At the r²SCAN+D3(BJ) level, a two-dimensional crystal of Cd<sub>2</sub>PCl (space group No. 156) (thickness 1 layer) (remark: doubtful) shows an E<sub>vac</sub> − E<sub>VBM</sub> of 4.4 eV.